L12 lanthanum tristannide, +1.5% strain applied along the [001] axis by PBEsol -> density 7.720 g/cm³, mean distance to the nearest neighbour 3.329 Å, shortest distance from Sn to its first shell of neighbours 3.329 Å, longest distance from Sn to its first shell of neighbours 3.363 Å, mean transverse strain -0.489 %
GaScAlN₃ (space group #107) by PBE -> density 5.056 g/cm³, mean distance to the nearest neighbour 2.043 Å, lattice constant a 3.079 Å, lattice constant c 12.73 Å, mean distance from the Ga site to its 6 nearest neighbours 2.162 Å
PbGeO₂Te (space group #107) by PBEsol -> density 8.125 g/cm³, mean distance to the nearest neighbour 2.348 Å, lattice constant a 3.631 Å, lattice constant c 13.63 Å, mean distance from the Ge site to its 4 nearest neighbours 2.018 Å
ordered SnS₀.₅Se₀.₅ (space group #166) by PBEsol -> density 5.797 g/cm³, mean distance to the nearest neighbour 2.917 Å, lattice constant a 4.135 Å, lattice constant c 80.90 Å, mean distance from the Sn site to its 6 nearest neighbours 2.923 Å
HgGa (space group #39) by r²SCAN -> density 9.761 g/cm³, mean distance to the nearest neighbour 2.729 Å, lattice constant a 10.80 Å, lattice constant b 4.715 Å, lattice constant c 7.226 Å, mean distance from the Hg site to its 7 nearest neighbours 3.024 Å
bcc tantalum, +2% isotropic strain within the (001) plane by PBE -> density 16.17 g/cm³, mean distance to the nearest neighbour 2.891 Å, shortest distance from Ta to its first shell of neighbours 2.891 Å, longest distance from Ta to its first shell of neighbours 2.891 Å, strain normal to the (001) plane -2.251 % [experiment: unstrained Ta (Im-3m): density 16600 kg/m³ (at STP)]
Y2In3N5 (space group R-3m) by PBEsol -> density 7.456 g/cm³, mean distance to the nearest neighbour 2.361 Å, lattice constant a 3.382 Å, lattice constant c 39.95 Å, mean distance from the In site to its 6 nearest neighbours 2.359 Å
Pt₂CuAu (space group #225) by PBEsol -> density 18.27 g/cm³, mean distance to the nearest neighbour 2.678 Å, lattice constant a 6.184 Å, mean distance from the Au site to its 8 nearest neighbours 2.678 Å
ordered Si₀.₂₅Ge₀.₇₅ (space group #187) by PBEsol -> density 4.646 g/cm³, mean distance to the nearest neighbour 2.412 Å, lattice constant a 3.953 Å, lattice constant c 12.99 Å, mean distance from the Si site to its 4 nearest neighbours 2.404 Å
Sn₅C₃Ge₂ (space group #156) by PBE -> density 6.035 g/cm³, mean distance to the nearest neighbour 2.380 Å, lattice constant a 3.602 Å, lattice constant c 18.98 Å, mean distance from the Sn site to its first shell of neighbours 2.743 Å
HfV₅CN₅ (space group #156) by PBE -> density 7.585 g/cm³, mean distance to the nearest neighbour 2.098 Å, lattice constant a 2.848 Å, lattice constant c 16.06 Å, mean distance from the V site to its 6 nearest neighbours 2.093 Å
MnCoPt (space group #156) by PBE -> density 12.65 g/cm³, mean distance to the nearest neighbour 2.528 Å, lattice constant a 4.182 Å, lattice constant c 2.678 Å, mean distance from the Pt site to its 14 nearest neighbours 2.759 Å
Pd₂Au₃Cu₂Si₃ (space group #10) by PBEsol -> density 11.11 g/cm³, mean distance to the nearest neighbour 2.461 Å, lattice constant a 5.860 Å, lattice constant b 2.823 Å, lattice constant c 9.477 Å, β of the conventional cell 104.5 °
NbMo3N4 (space group P-3m1) by PBE -> density 8.824 g/cm³, mean distance to the nearest neighbour 2.189 Å, lattice constant a 2.879 Å, lattice constant c 22.90 Å
pyrite-type platinum diarsenide by PBE -> density 10.30 g/cm³, mean distance to the nearest neighbour 2.477 Å, lattice constant a 6.059 Å, mean distance from the As site to its 4 nearest neighbours 2.509 Å [experiment: density 10.58 g/cm³ (sperrylite, 298 K), a = 5.967 Å (pyrite type, X-ray diffraction)]
MgFeO₂ (space group #123) by PBEsol -> density 4.748 g/cm³, mean distance to the nearest neighbour 1.976 Å, lattice constant a 3.711 Å, lattice constant c 2.847 Å, mean distance from the Mg site to its 8 nearest neighbours 2.339 Å
B2 potassium iodide by r²SCAN -> density 3.482 g/cm³, mean distance to the nearest neighbour 3.719 Å, lattice constant a 4.294 Å, mean distance from the K site to its 8 nearest neighbours 3.719 Å [experiment: KI (cubic, Fm-3m): density 3.13 g/cm³ (specific gravity)]
Pb3SnTi2O9 (space group Cm) by LDA -> density 8.743 g/cm³, mean distance to the nearest neighbour 2.013 Å, lattice constant a 9.797 Å, lattice constant b 5.554 Å, lattice constant c 6.842 Å, β of the conventional cell 90.99 °
Cs4SnPb3Br12 (space group Im-3m) by r²SCAN -> density 4.484 g/cm³, mean distance to the nearest neighbour 3.189 Å, lattice constant a 11.82 Å, mean distance from the Sn site to its 6 nearest neighbours 2.924 Å
Nb₈C₅ (space group #166) by PBE -> density 7.666 g/cm³, mean distance to the nearest neighbour 2.187 Å, lattice constant a 6.282 Å, lattice constant c 15.28 Å, mean distance from the Nb site to its first shell of neighbours 2.197 Å
ordered Mg₀.₇₅Zn₀.₂₅O (space group #65) by PBEsol -> density 4.448 g/cm³, mean distance to the nearest neighbour 2.102 Å, lattice constant a 5.971 Å, lattice constant b 8.453 Å, lattice constant c 2.992 Å, shortest distance from Zn to another atom 2.133 Å
AgNiSn (space group #139) by PBEsol -> density 9.603 g/cm³, mean distance to the nearest neighbour 2.596 Å, lattice constant a 3.785 Å, lattice constant c 13.77 Å, mean distance from the Ni site to its 9 nearest neighbours 2.690 Å
AuAlSe₂ (space group #194) by PBE -> density 6.703 g/cm³, mean distance to the nearest neighbour 2.469 Å, lattice constant a 3.802 Å, lattice constant c 15.11 Å, mean distance from the Se site to its 4 nearest neighbours 2.539 Å
CdZn3Se2Te2 (space group Pm) by r²SCAN -> density 5.559 g/cm³, mean distance to the nearest neighbour 2.534 Å, lattice constant a 5.964 Å, lattice constant b 4.226 Å, lattice constant c 8.552 Å, β of the conventional cell 90.25 °